{"compound": "P42/nmc Hf0.5Zr0.5O2 with S replacing 1.56% of the anions", "system": "stress-free, one quasi-random Hf16Zr16O63S cell", "method": "r2SCAN+rVV10", "effective coordination number around Hf": 6.4, "average first-shell bond length of Hf [Å]": 2.131, "effective coordination number around Zr": 6.2, "average first-shell bond length of Zr [Å]": 2.140, "effective coordination number around O": 3.2, "average first-shell bond length of O [Å]": 2.136}